Simulation summary

SrFeIr3In2Ge4 (Cm)
functional: r²SCAN
maximum on-site magnetic moment: 2.11 Bohr magnetons
magnetisation μ_0M: 0.00 T
energy advantage of parallel spin alignment over the best alternative arrangement: -66 meV per magnetic atom

Zn5O4F2 (Pmn21)
functional: DD-RSH-CAM with spin-orbit coupling
theoretical band gap E_g: 4.37 eV

Hf15NbGe16 (Cm)
functional: DFT-LDA
mean atomic volume: 17.2 Å³ per atom

RhNbO4 (I4_1md)
functional: r²SCAN
bulk elastic modulus: 240 GPa

MnRhTe4 (P2_1/m)
functional: r²SCAN
density: 7.22 g cm⁻³
energy relative to competing phases: 52 meV atom⁻¹
cohesive energy E_c: 3.35 eV per atom
electronic density of states at the Fermi level N(E_F): 0.41 per eV per atom

LiZn2BS4 (I-4)
functional: HSE
theoretical direct band gap: 3.94 eV
density: 3.34 g cm⁻³
energy relative to competing phases: 50 meV atom⁻¹

Ba4BeO5 (P2_1)
functional: r²SCAN
net magnetic moment μ: 0.00 μB per atom

Sc2Zr7N10 (Cmcm)
functional: r²SCAN
density: 6.33 g cm⁻³
energy relative to competing phases: 5 meV atom⁻¹
cohesive energy E_c: 7.00 eV per atom
electronic density of states at the Fermi level N(E_F): 0.16 per eV per atom